First-principles data

ordered Ga$_{0.6}$Al$_{0.4}$As$_{0.2}$Sb$_{0.8}$ (#44) by GGA-PBEsol (remark: doubtful: the gap is so narrow that the bands may be inverted) => mean electron effective mass 0.03 electron masses
Na2Zn2O3 (P43212) by PBEsol+D3(BJ) (remark: doubtful: it includes the strain energy of another functional's geometry) => formation energy -1.63 eV per atom
3C-SiC (#216), (110) facet, 20.0 Å film with H-terminated surfaces by HSE06@PBE => calculated smallest direct gap 2.521 eV [experiment: bulk SiC (3C, F-43m): smallest direct gap = 6.0 eV (298 K)]
Ti$_2$TaHfSi$_4$ (#47) by vdW-DF => density of states within about 0.4 eV of the Fermi level 0.569 states/eV per atom
MoSeTe (#62) by PBE+D3(BJ) => volume 21.9 Å³ per atom
δ-WN (#187), (11$\bar{2}$0) facet, 10.0 Å thick layer by r²SCAN => density of states within about 0.2 eV of the Fermi level 0.415 states/eV per atom
WGe$_2$ (#139), (001) facet, 12.4 Å thick layer by GGA-PBE => density of states within about 0.2 eV of the Fermi level 0.741 states/eV per atom
MoTaTe$_4$ (#187), neutral Te self-interstitial (Te$_{\mathrm{i}}$), pure-element reservoirs, 24-atom supercell by GGA-PBE (remark: doubtful: it includes the strain energy of another functional's geometry) => formation energy 3.59 eV